rev-vdW-DF2//r2SCAN+rVV10 predicts that the removal of one surface atom as SiBr4(g) on (2×1) Si(100) with H on every dimer atom, one each, after 5.1 nm⁻² of the H is displaced by Br (A = 1.18 nm² per surface cell) (remark: not checked against measurements; an upper bound) has a ΔE_removal at the most favorable site found, with any ligands drawn from the surface of 5.84 eV.
RPBE//r2SCAN+rVV10 predicts that the removal of one surface atom as HfCl4(g) on initially bare amorphous HfO2, after adsorbing 5.0 HCl per nm² (1.20 nm² cell) (remark: not checked against measurements; a rebuilt layer, which a real surface needn't reach; an upper bound; one patch of a glass that a learned potential made) has a ΔE_removal at the most favorable site found, with any ligands drawn from the surface of 1.55 eV.
r2SCAN+rVV10 gives the removal of one surface atom as Ge(g) on initially bare Ge(100), with buckled dimers (p(2×2)), after adsorbing 3.1 N per nm² (1.28 nm² cell) (remark: not checked against measurements; a rebuilt layer, which a real surface needn't reach; an upper bound) a ΔE_removal at the most favorable site found, with any ligands drawn from the surface of 4.92 eV.
HSE06//r2SCAN+rVV10 predicts that the removal of one surface atom as SiF4(g) on α-quartz SiO2(0001) with 9.7 geminal silanols per nm², after replacing 9.7 OH per nm² by F (1.44 nm² cell) (remark: not checked against measurements; an upper bound) has a ΔE_removal at the most favorable site found, with any ligands drawn from the surface of 5.58 eV.
RPBE//r2SCAN+rVV10 gives the removal of one surface atom as SiI4(g) on 2×1-reconstructed Si0.5Ge0.5(100) surface, one H per dimer atom, after 6.5 H per square nanometre are replaced by I (A = 1.23 nm² per surface cell) (remark: not checked against measurements; an upper bound; one random arrangement of the alloy) a ΔE_removal at the most favorable site found, with any ligands drawn from the surface of 1.40 eV.
RPBE//r2SCAN+rVV10 gives the removal of one surface atom as Cu(g) on O-covered Cu(100) at a coverage of 11.8 O atoms/nm², starting from the clean surface (A = 1.01 nm² per surface cell) (remark: not checked against measurements; a rebuilt layer, which a real surface needn't reach; an upper bound) a ΔE_removal at the most favorable site found, with any ligands drawn from the surface of 3.06 eV.
rev-vdW-DF2//r2SCAN+rVV10 gives the removal of one surface atom as AlF3(g) on fluorinated α-Al2O3 (0001) surface with 15.3 bridging F/nm², after uptake of 4.4 HF/nm² (A = 1.37 nm² per surface cell) (remark: not checked against measurements; a rebuilt layer, which a real surface needn't reach; an upper bound) a ΔE_removal at the most favorable site found, with any ligands drawn from the surface of 2.85 eV.
rev-vdW-DF2//r2SCAN+rVV10 predicts that the removal of one surface atom as GaBr3(g) on Br-substituted hydroxylated β-Ga2O3(010) (5.8 OH/nm² replaced, out of 5.8 terminal and 5.8 bridging OH/nm²) (A = 1.37 nm² per surface cell) (remark: not checked against measurements; an upper bound) has a ΔE_removal at the most favorable site found, with any ligands drawn from the surface of 3.04 eV.
r2SCAN+rVV10 gives the removal of one surface atom as TiCl4(g) on TiN(100), initially unterminated, after 5.6 N/nm² were exchanged for 3 Cl each (A = 0.71 nm² per surface cell) (remark: not checked against measurements; a rebuilt layer, which a real surface needn't reach; an upper bound) a ΔE_removal at the most favorable site found, with any ligands drawn from the surface of 2.65 eV.
rev-vdW-DF2//r2SCAN+rVV10 predicts that the removal of one surface atom as LaCl3(g) on restructured, hydroxylated h-La2O3(0001) surface bearing OH, after OH-to-Cl exchange at 2.5 sites per nm² (A = 1.20 nm² per surface cell) (remark: not checked against measurements; an upper bound) has a ΔE_removal at the most favorable site found, with any ligands drawn from the surface of 6.93 eV.
r2SCAN+rVV10 predicts that the removal of one surface atom as AlF3(g) on HF-modified AlN(0001) (4.0 HF adsorbed per nm², top Al initially 75% NH2-capped and 25% NH3-capped) (A = 1.00 nm² per surface cell) (remark: not checked against measurements; an upper bound; the polar slab has an unscreened field) has a ΔE_removal at the most favorable site found, with any ligands drawn from the surface of 8.63 eV.
r2SCAN+rVV10 gives the removal of one surface atom as PtCl4(g) on Cl-covered Pt(111) at a coverage of 11.2 Cl atoms/nm², starting from the clean surface (A = 0.80 nm² per surface cell) (remark: not checked against measurements; a rebuilt layer, which a real surface needn't reach; an upper bound) a ΔE_removal at the most favorable site found, with any ligands drawn from the surface of 2.92 eV.
r2SCAN+rVV10 predicts that the removal of one surface atom as H2O(g) on hydroxylated (111) surface of bixbyite Y2O3 with 3.1 bridging OH groups per nm², following adsorption of 0.5 HF per nm² (A = 1.94 nm² per surface cell) (remark: not checked against measurements; an upper bound) has a ΔE_removal at the most favorable site found, with any ligands drawn from the surface of 2.21 eV.
r2SCAN+rVV10 gives the removal of one surface atom as H2O(g) on HF-covered rutile TiO2(110) (2.6 HF/nm², initially bare) (A = 1.15 nm² per surface cell) (remark: not checked against measurements; a rebuilt layer, which a real surface needn't reach; an upper bound; sensitive to the slab's thickness) a ΔE_removal at the most favorable site found, with any ligands drawn from the surface of 1.27 eV.
r2SCAN+rVV10 gives the removal of one surface atom as AlO(g) on initially bare Al(111), after adsorbing 29.0 O per nm² (0.83 nm² cell) (remark: not checked against measurements; a rebuilt layer, which a real surface needn't reach; an upper bound) a ΔE_removal at the most favorable site found, with any ligands drawn from the surface of 8.14 eV.
RPBE//r2SCAN+rVV10 gives the removal of one surface atom as InF3(g) on fluorinated bixbyite In2O3(111) with 3.4 bridging F/nm², after substituting 2 F for each of 0.6 O/nm² (A = 1.78 nm² per surface cell) (remark: not checked against measurements; an upper bound) a ΔE_removal at the most favorable site found, with any ligands drawn from the surface of 4.85 eV.
rev-vdW-DF2//r2SCAN+rVV10 predicts that the removal of one surface atom as SiCl4(g) on (10-10)-oriented β-phase Si3N4 with 3 Cl in place of each of 3.0 N atoms per nm² of its originally bare surface (A = 1.32 nm² per surface cell) (remark: not checked against measurements; a rebuilt layer, which a real surface needn't reach; an upper bound; this coverage is unstable against its neighbours, or a lower structure was missed) has a ΔE_removal at the most favorable site found, with any ligands drawn from the surface of 5.35 eV.